First-principles data

Calculations on Ag2Au4In (Cm) with DFT (PBEsol) yield an enthalpy of formation of -0.11 eV/atom.
Calculations on CsRb2At3 (P-3m1) with DFT-LDA yield a volume per atom of 50.8 A^3/atom.
Calculations on Cd3MgSe2Te2 (P3m1) with r2SCAN meta-GGA (remark: without LO-TO splitting) yield a maximum zone-center phonon frequency (no LO-TO splitting) of 271 1/cm.
Calculations on Cd1 Na2 S3 Si1 Te1 (Cm) with DFT (PBEsol) yield a calculated Eg (direct) of 1.664 eV.
With r2SCAN meta-GGA, we obtain for GaGeO3 (P-31m) a lowest zone-centre optic mode frequency (negative when imaginary) of 144.1 1/cm, an average electronic part of the relative permittivity of 3.708, a static refractive index n(0) averaged over directions of 1.926 and a refractive index difference ne − no of 0.077.
Calculations on B3 ZnO (+4.5% uniaxial strain along [001]) with PET-OMat-S (machine-learned potential) yield an energy relative to the unstrained structure of 5.425 meV per atom and a tension-positive uniaxial stress of 3.337 GPa.
Calculations on Li2CdGeBr6 (R3) with DFT-LDA (remark: doubtful: it includes the strain energy of another functional's geometry) yield an enthalpy of formation of -1.28 eV/atom.
With TPSS, we obtain for K2 Pt1 Se2 (Immm) a calculated bandgap energy of 1.03 eV.
Calculations on Bi3 Fe2 Pt2 Sb1 Zr4 (C2) with LDA+U yield a calculated Eg (direct) of 1.198 eV.
With PET-OMat-S (machine-learned potential), we obtain for Be1 S1 (P42/mnm) an orientation-averaged phonon thermal conductivity at room temperature of 67.84 W m-1 K-1, a basal-plane (⊥ c) lattice thermal conductivity at room temperature of 53.66 W m-1 K-1, a c-axis κ_lat at room temperature of 96.22 W m-1 K-1 and a mean phonon thermal conductivity κph at room temperature, excluding phonon-isotope scattering of 71.19 W m-1 K-1.
With DFT-LDA, we obtain for Heusler FeCo2Ge (Fm-3m) (-1.2% uniaxial strain along [110]) a near-Fermi-level density of states (DOS, window half-width ≈ 0.2 eV) of 1.088 states/eV per atom, an average Fermi velocity of 2.476 10⁵ m/s, a degree of spin polarisation around EF of -52.90 %, a largest atomic spin magnetic moment of 2.519 μ_B, an energy relative to the unstrained structure of -3.995 meV per atom and a tension-positive uniaxial stress of 6.541 GPa.
With r2SCAN meta-GGA, we obtain for As1 Au2 (Fm-3m) a lowest zone-centre optic mode frequency (negative when imaginary) of 70.64 1/cm.